First-principles data

[PBE0-D3(BJ)/SMD//B3LYP-D4] Ge–Si bond oxidation reaction between GeH(OH)2-SiH3 (cluster representation of SiGe) and the aqueous H2O2/HF system, nonconcerted oxidation, 3 additional explicit H₂O, 1 M preformed etchant complex (remark: this method missed its lab check; B3LYP-D4 and ωB97M-V disagree, so the saddle may be misplaced; ωB97M-V's barriers for Ge and SiGe are far above those from measured etch rates): Gibbs energy barrier at 25 °C (largest rise from the reactants or any minimum reached first) = 67.6 kJ/mol, log10 of the Eyring rate per bond in s⁻¹ (25 °C, 1 mol/L of preassociated etchant) = 1.0
[r2SCAN ΔSCF] amorphous Ga-Zn oxide (Ga:Zn = 1:5), O atom (neighbours Ga at 1.83 Å (which has 4 O), Zn at 1.90 Å (4 O), Zn at 2.09 Å (3 O); 2.58 Å from the defect) at an O vacancy with one H 2.1 Å away (charge -1; as H on metal; the missing O was bonded to 1 Ga and 2 Zn; the metals nearest to the vacant site are Ga at 1.4 Å, Zn at 1.7 Å, Zn at 1.7 Å, Zn at 2.9 Å and Ga at 3.2 Å) (remark: not checked against measurements; a learned potential made the glass; metals trap two of the electrons, and in HSE06 such forms are almost never as stable as charge +1; without the cell's charged background, about 0.2 eV higher per unit of positive charge): core-level O 1s binding-energy shift (relative to its element's mean in the defect-free film) = -0.60 eV
[B2GP-PLYP-D3(BJ)//ωB97X-D3(BJ)] gaseous AsMe2(NEt2), name: (diethylamino)dimethylarsine (remark: not checked against measurements): vertical ionization energy = 7.83 eV, adiabatic ionization energy = 7.10 eV
[r2SCAN on r2SCAN+rVV10 geometries] (110) surface of tungsten with a 2×1 superstructure of oxygen in threefold hollows at half-monolayer coverage, C atom (in C6H18HfN3; bonded to 3 H and N; one of 6 alike) of the adsorbed product of the step Hf(NMe2)4 → Hf(NMe2)3* + NMe2*, adsorption density 0.88 nm⁻² (remark: the product may have lower forms): Bader charge of C (ground state) = 0.30 e, Bader charge of C (with the core hole, counting its charge) = -0.80 e, adsorbate's gain of Bader electrons with the core hole (which overstates the charge transfer) = 0.45, range of the initial-state C 1s shifts over the like atoms (highest less lowest) = 0.41 eV
[LAK with a full core hole on r2SCAN geometries] amorphous phase of In-Ga-Zn-O with 3:1:2 cation stoichiometry, O atom (neighbours Ga at 1.95 Å (which has 5 O), Zn at 1.97 Å (4 O), In at 2.17 Å (6 O), In at 2.43 Å (6 O)), quenched sample no. 2, free of defects, convolved with a 1 eV broadening function, energies calibrated on the observed peak of ZnO (remark: not checked against measurements; a learned potential made the glass): peak cross-section of the O K-edge absorption (1st of 5 peaks) = 0.83 Mb, peak cross-section of the O K-edge absorption (2nd of 5 peaks) = 1.01 Mb, peak cross-section of the O K-edge absorption (3rd of 5 peaks) = 0.96 Mb, peak cross-section of the O K-edge absorption (4th of 5 peaks) = 0.63 Mb, peak cross-section of the O K-edge absorption (5th of 5 peaks) = 0.32 Mb
[PBEsol on HSE06 geometries] Si2N2O (Cmc21), Co on Si's site, charge -1, spin 2, about C1 symmetry, nucleus: Si with 1 O at 1.59 Å and 3 N at 1.73 to 1.74 Å, 3.16 Å from the atom with the most spin: net spin on the atom (in its Voronoi cell) = 0.018 electrons
[HSE06 hybrid DFT] β-Si3N4 (P63/m), B on Si's site next to Mg on Si's site, charge -2, spin 1/2, about Cs symmetry, nucleus: N with 1 B at 1.56 Å, 1 Si at 1.74 Å and 1 Mg at 2.00 Å, with the most spin: principal ¹⁴N hyperfine value (smallest in size) = -10.5 MHz, principal ¹⁴N hyperfine value (middle in size) = -10.8 MHz, principal ¹⁴N hyperfine value (largest in size) = 104 MHz, core-polarization part of the isotropic ¹⁴N hyperfine coupling = -37.5 MHz
[ωB97M-V/C-PCM//B3LYP-D4] breaking of the silicon-silicon bond in Si(SiH3)F2-SiH3 (a molecular model of silicon) by the OH⁻ ion in water, no additional explicit waters, 1 M etchant, associative pathway (remark: this method missed its lab check; no saddle was found, so a constrained structure stands in for it; with so few waters the separated reactants lie too high, so the etchant seems too reactive): Gibbs energy of the first transition state relative to the separated reactants (Si-O forms, 25 °C) = 19.8 kJ/mol
[optB86b-vdW on r2SCAN geometries] RuSi (Pm-3m), Nb_Ru (remark: not checked against measurements; may not be converged with the cell's size): solution energy (against bulk Nb and bulk Ru) = 1.26 eV
[DD-r2SCAN] hexagonal La2O3 (P-3m1), N on O's site next to Zr on La's site, in its lowest form at each charge (remark: its two charges lie on unlike sites or axes; not checked against measurements): transition level above valence band (0/-2) = 5.46 eV, pressure coefficient of the transition level's height above the valence band (0/-2) = 16 meV/GPa, pressure coefficient of the transition level's depth below the conduction band (0/-2) = -13 meV/GPa
[HSE06 hybrid DFT] P_In defect close to the pseudomorphic In0.5Ga0.5As-on-InP(001) interface, 3.8 Å from interface 1 on the InP side, site with 4 P neighbors (remark: one site in one model; one charge is only metastable; this method missed its lab check): vertical level above valence band of In0.5Ga0.5As (charge +1 to 0) = 0.76 eV, relaxation energy after the vertical transition (charge +1 to 0) = 0.22 eV, vertical level above valence band of In0.5Ga0.5As (charge 0 to +1) = 0.33 eV, relaxation energy after the vertical transition (charge 0 to +1) = 0.21 eV, mass-weighted displacement ΔQ between the charge states (+1/0) = 3.9 amu^½ Å
[HISS] 4H-SiC, nearest-neighbor Ti_Si–Va_Si pair, hexagonal and quasi-cubic Si sites, net spin 2 μB at charge 0 and 3 μB at charge -1, metastable configuration at charge 0 (remark: the same atoms are lower as another defect; may be a broken-symmetry spin state; the spin is unsure; the pair isn't bound at some charges): mass-weighted displacement ΔQ between the charge states (0/-1) = 0.73 amu^½ Å, largest displacement of an atom between the charge states (0/-1) = 0.06 Å
[r2SCAN+rVV10] orthorhombic Pca2₁ Hf0.5Zr0.5O2, Hf16Zr16O64 SQS (one configuration), (011) film strained biaxially by +2%, collective polarization reversal, anions crossing the cation planes, Pbcm-mediated: volume per cation site (at the transition state) = 33.27 Å³, calculated band gap (at the transition state) = 4.62 eV
[ωB97X-D3(BJ)] gaseous SiH3OCH2CH3: dipole moment = 1.22 D
[PBEsol ΔSCF on r2SCAN geometries] W(110)–monoclinic HfO2(010)–W(110) junction with O added at an areal density of 5.6 nm⁻², W atom (bonded to 1 O at 2.04 Å and 10 W at 2.71 to 3.18 Å; bonded to the added O; 4.4 Å into the electrode from the electrode's other outer plane) at interstitial O (3.5 Å into the electrode from the electrode's outer plane) in a stack (remark: atoms' shifts narrowly missed their lab check; one small model of the interface): core-level W 4f7/2 binding energy (from the Fermi level, calibrated to one measured line) = 31.34 eV, core-level W 4f binding-energy shift (relative to the mean line inside the electrode without the defect) = 0.20 eV, initial-state part of the W 4f shift (relative to the mean line inside the electrode without the defect) = 0.29 eV, final-state (screening) part of the W 4f shift (relative to the mean line inside the electrode without the defect) = -0.09 eV
[DFT (PBEsol)] intergranular diffusion of B along the Σ9 (221)[1-10] symmetric tilt boundary in fcc Ir (remark: the same calculation in r2SCAN missed its lab check): energy of the substitutional B above the most stable state of B there = 1.49 eV, energy of the interstitial B above the most stable state of B there = 0.00 eV
[PBE0-D3(BJ)//ωB97X-D3(BJ)] intermediate in the gas-phase ligand metathesis Ti(CH3)Cl3 + AlI3 → Ti(CH3)Cl2I + AlClI2, total spin 0, having both the existing and the new bonds (remark: not checked against measurements): enthalpy at 298 K relative to the separated reactants = -62.9 kJ/mol
[HSE06 hybrid DFT] wurtzite AlN, nearest-neighbor C_N–O_N pair, charge -1, spin 1/2, about Cs symmetry, nucleus: N with 4 Al at 1.86 to 1.91 Å, 1.9 Å from the atom with the most spin, mean of 2 alike (remark: this charge is never the stable one): isotropic ¹⁴N hyperfine coupling a = 28.1 MHz, axial ¹⁴N hyperfine coupling b (A∥ = a + 2b) = 1.80 MHz, quadrupole coupling eQVzz/h of ¹⁴N = 0.27 MHz, field-gradient asymmetry η = 0.85, net spin on the atom (in its Voronoi cell) = 0.053 electrons, net s spin on the atom (in its PAW sphere) = 0.009 electrons
[r2SCAN+rVV10] (101)-oriented α-cristobalite SiO2 with a single-silanol surface concentration of 4.9 × 10¹⁴ cm⁻², surface O atom (bonded to Si, and to W of the adsorbate; 0.4 Å below the adsorbate-free surface's top heavy atom) beside the adsorbed product of the step O-W(NtBu)2(NMe2)* + O3 → O-W(NtBu)2(NMeCH2-OOOH)* (earlier: W(NtBu)2(NMe2)2 binds at O-H and loses NMe2 as HNMe2), adsorption density 0.61 nm⁻² (remark: the product may have lower forms): bond length O-Si = 1.61 Å, bond length O-W (to the adsorbate) = 1.90 Å
[PBEsol on rescaled r2SCAN geometries] HfN (Fm-3m), unsupported (100) film with a thickness of 2.25 nm, made, number of atomic layers N = 10 (remark: this method missed its lab check on elements' work functions): work function = 2.34 eV
[r2SCAN meta-GGA] MgZnO2 (Pmc21), Mn on Mg's site, an ordered alloy: local moment on the Mn atom (charge +1, in its PAW sphere) = 3.65 μB, local moment on the Mn atom (charge 0, in its PAW sphere) = 4.43 μB
[harmonic transition-state theory on RPBE//rev-vdW-DF2] reaction Rh(EtCp)(chd)* → Rh(chd)* + (EtCp)* on Rh(211), chd: 1,3-cyclohexadiene (remark: an adsorbate's ring lies on the surface, and has nearly left its metal; DFT didn't follow the whole path; the saddle is mainly another motion than the bond's breaking): log10 of the forward rate constant in s⁻¹ (200 °C) = 12.6, log10 of the forward rate constant in s⁻¹ (300 °C) = 12.7, log10 of the forward rate constant in s⁻¹ (400 °C) = 12.8
[r2SCAN with half a core hole] amorphous In-Ga oxide (In:Ga = 2:1), O atom (of a hydroxyl; neighbours Ga at 1.98 Å (which has 5 O), Ga at 2.10 Å (5 O), In at 2.14 Å (6 O); H at 1.005 Å; 1.01 Å from the defect) at interstitial H (charge +1; as a hydroxyl; nearest metals Ga at 2.5 Å, Ga at 2.6 Å, In at 2.7 Å, In at 2.8 Å and In at 2.9 Å), 1 eV broadening, energy scale calibrated to ZnO's measured peak (remark: such values missed their lab check; a learned potential made the glass): onset of the O K-edge absorption (where the cross-section reaches 0.25 Mb) = 533.93 eV, centroid of the O K-edge absorption (over 528 to 548 eV) = 540.63 eV, peak energy of the O K-edge absorption (1st of 3 peaks) = 535.8 eV, peak energy of the O K-edge absorption (2nd of 3 peaks) = 539.5 eV, peak energy of the O K-edge absorption (3rd of 3 peaks) = 541.7 eV
[r2SCAN meta-GGA] amorphous phase of In-Ga-Zn-O with 2:3:1 cation stoichiometry, O atom (bonded to 1 In and 2 Ga; 2.86 Å from the defect) at interstitial H (charge -1; as a hydroxyl; nearest metals Ga at 2.5 Å, In at 2.6 Å, In at 2.7 Å, In at 3.0 Å and In at 3.2 Å) (remark: such values missed their lab check; a learned potential made the glass; it may ionize in a larger cell; metals trap two of the electrons, and in HSE06 such forms are almost never as stable as charge +1): quadrupole coupling C_Q of ¹⁷O = 5.32 MHz, field-gradient asymmetry η = 0.63
[r2SCAN+rVV10] tetragonal SrTiO3(001), SrO-ended, hydroxylated and restructured, bearing OH bridged between two Sr as well as lattice OH, with 6.6 OH nm⁻² replaced by F, lateral cell area of 1.21 nm² (remark: from a provisional projection): mean F-Sr ICOHP (added F bonded to 2 Sr) = -1.28 eV, mean F-Sr bond order ICOBI (added F bonded to 2 Sr) = 0.15
[RPBE//rev-vdW-DF2] SiH3N(CH3)2* splitting into N(CH3)2* and SiH3* on the (112) facet of tetragonal WSi2, Si-terminated, with 4.8 CH3 per nm² preadsorbed, simulation cell of 1.24 nm² in the surface plane (remark: the layer rearranges into a higher form than its reference, and a lower one may exist; it binds differently on the clean surface): energy of the transition state less that on the clean surface, both relative to the gas = 2.18 eV
[ωB97M-V/SMD//B3LYP-D4] F⁻ attack on the Si-Si bond of SiF3-SiF3 in aqueous solution (silicon cluster model), 3 extra explicit H2O, [etchant] = 1 M, associative pathway (remark: this method missed its lab check; no saddle was found, so a constrained structure stands in for it): electronic energy of the first transition state relative to the separated reactants (Si-O forms and H transfer) = -51.7 kJ/mol
[RPBE on r2SCAN geometries] substitutional K on the Zr site in amorphous ZrB2, averaged over the different sites (remark: not checked against measurements; a learned potential made the glass; sites were chosen for an easy hop of the host's atom): binding energy to a neighbouring Zr vacancy (positive if they attract) = 0.54 eV
[HSE06 hybrid DFT] interstitial O near the interfaces of the HfO2/SiO2 stack on Si(001), 0.1 Å into the amorphous SiO2 from interface 2, the first interface of SiO2 with HfO2, bonded to 1 Hf + 1 O + 1 Si at charge 0, bonded to 1 Hf + 1 Si at charge -2 (remark: one site in one model; one charge is only metastable; its depth differs with its charge; this method missed its lab check; includes rebonding): mass-weighted displacement ΔQ between the charge states (0/-1) = 5.8 amu^½ Å
[transition-state theory on RPBE with r2SCAN+rVV10's prefactor] Ni adatom on Nb(100) (remark: the same calculation in r2SCAN+rVV10 missed its lab check on barriers): rate per path of hopping in the easiest direction (25 °C) = 6e-06 s⁻¹, rate per path of hopping in the easiest direction (100 °C) = 0.021 s⁻¹, rate per path of hopping in the easiest direction (250 °C) = 220 s⁻¹, rate per path of hopping in the easiest direction (400 °C) = 37000 s⁻¹
[r2SCAN+rVV10] unsupported (111) nanosheet comprising 5 cationic layers of orthorhombic Pbcn-Hf0.5Zr0.5O2, indices for lattice parameters 4.9, 5.7 and 5.2 Å, cation planes alternately Hf and Zr, ε_biaxial = -1.5%, pristine surfaces (remark: not checked against measurements; it may have no barrier to the lower form; only metastable): mean cation Bader charge in cation layer 1 (counted from the polarization's positive face) = 2.63 e, mean cation Bader charge in cation layer 2 (counted from the polarization's positive face) = 2.67 e, mean cation Bader charge in cation layer 3 (counted from the polarization's positive face) = 2.67 e, mean cation Bader charge in cation layer 4 (counted from the polarization's positive face) = 2.67 e, mean cation Bader charge in cation layer 5 (counted from the polarization's positive face) = 2.61 e
[r2SCAN+rVV10 on rescaled r2SCAN geometries] VC (Fm-3m), one B atom captured by the V monovacancy, B (4 C neighbours), off-lattice host C, energy incl. vacancy formation, μ_B = α-rhombohedral B, μ_V = pure V (remark: not checked against measurements; run without spin, though r2SCAN would give the crystal moments): solution energy (without zero-point energy) = 3.79 eV